Simulation summary

| Crystal | Case | Method | Remark | Result |
|---|---|---|---|---|
| amorphous SiO2 network | one Cl2 molecule, bottleneck of one cell, ring = 8 Si + 8 O, d(bottleneck center–nearest atom) = 2.08 Å in the unperturbed host, guest–host d_min = 2.78 Å for Cl···O | transition-state theory on r²SCAN+rVV10 | not checked against measurements; a learned potential made the glass; may hold only below about 10^2 Pa; uncertain by an order of magnitude or more; a real film may be far more permeable | log10(P in mol/m/s/Pa) for the given cell, dilute-gas regime, 25 °C -37.2 |
| organosilicate glass (SiCOH) with CH2 as a quarter of its bridges (modelled as Si32C16O48H32) | one CO2 molecule | transition-state theory on rev-vdW-DF2 on r²SCAN+rVV10 geometries | not checked against measurements; the glass is a bond-switching model; may hold only below about 10^4 Pa; uncertain by an order of magnitude or more; a real film may be far more permeable; in some cells a lower path may be missing | 5-cell median of log₁₀ permeability at 25 °C in the dilute limit, with permeability in mol·m/(m²·s·Pa) -25.7 |
| a-SiOCN containing 11 at.% H (Si40O40N18C10H14 cell) | one NH3 molecule | transition-state theory on PBE0-D3(BJ) on r²SCAN+rVV10 geometries | not checked against measurements; the glass is a bond-switching model; uncertain by an order of magnitude or more; a real film may be far more permeable | 5-cell median of log₁₀ permeability at 200 °C in the dilute limit, with permeability in mol·m/(m²·s·Pa) -20.7; 5-cell median of log₁₀ permeability at 400 °C in the dilute limit, with permeability in mol·m/(m²·s·Pa) -19.1 |